First-principles data

A neutral native Ti interstitial in ordered Zr₀.₅Ti₀.₅Sb (P2₁, #4) (32-atom supercell, elemental reference states) was studied in PET-OMAD-S (machine-learned potential), where its defect formation energy equals 2.5 eV. Within PET-OMat-S (machine-learned potential), a neutral I vacancy in Mn2Cl2BrI (Cm) (24-atom cell, from the pure elements) (remark: doubtful: it includes the strain energy of another functional's geometry) is found to have a defect formation energy of 2.0 eV. Within DFT-HSE06, a neutral Se vacancy defect (site 2 of 3) in CdZn₅S₃Se₃ (Cm, #8) (36-atom supercell, elemental reference states) is found to have a defect formation energy of 4.0 eV. A neutral native N interstitial in yttrium scandium gallium nitride YSc₆GaN₈ (Pmm2, #25) (32-atom supercell, elemental reference states) was studied in PET-OMat-S (machine-learned potential), where its defect formation energy equals 1.7 eV. Within DFT (LDA), neutral Si on the Ge site (site 3 of 5) in ordered Sn₀.₂₅Ge₀.₆₂₅Si₀.₁₂₅ (Pmm2, #25) (32-atom supercell, elemental reference states) (remark: doubtful: it includes the strain energy of another functional's geometry) is found to have a defect formation energy of 0.1 eV. A neutral Co-on-Pd antisite (next to 5 Co, 3 Ni and 5 Pd) in Co3Pd2Ni5 (Cm) (30-atom cell, from the pure elements) was studied in r2SCAN-L (remark: doubtful: it includes the strain energy of another functional's geometry), where its defect formation energy equals 0.0 eV. Within DFT-r2SCAN, a neutral Co vacancy defect (next to 4 Co, 4 Ni and 4 Ru) in intermetallic RuCo₄Ni₂ (I4mm, #107) (35-atom supercell, elemental reference states) is found to have a defect formation energy of 1.7 eV. Neutral Sn on the Te site (site 1 of 2) in ordered La₃SnTe₁.₅S₀.₅ (P1̄, #2) (36-atom supercell, elemental reference states) was studied in DFT-r2SCAN, where its defect formation energy equals 2.0 eV. A neutral N vacancy defect (next to 3 Al and 1 Ga) in GaAl₆N₃P₄ (R3m, #160) (42-atom supercell, elemental reference states) was studied in mBEEF (remark: doubtful: it includes the strain energy of another functional's geometry), where its defect formation energy equals 3.3 eV. A neutral Ag vacancy defect (7-fold site) in intermetallic Sr₇Pd₂Ag₂ (Imm2, #44) (33-atom supercell, elemental reference states) was studied in DFT-PBEsol, where its defect formation energy equals 0.4 eV. Within r2SCAN+SOC, a neutral Sr vacancy defect in strontium ruthenium germanide SrRuGe₃ (P6₃/mmc, #194) (30-atom supercell, elemental reference states) (remark: doubtful: it includes the strain energy of another functional's geometry) is found to have a defect formation energy of 3.0 eV. Within SevenNet-l3i5 (machine-learned potential), neutral Al on the Sc site (8-fold site) in intermetallic Sc₄Ag₂ZnAl (R3̄m, #166) (32-atom supercell, elemental reference states) is found to have a defect formation energy of 0.3 eV.